According to r²SCAN, La2NiSiS6 [P4/mmm] (at 10 GPa) has an average volume per atom of 17.6 Å3/atom.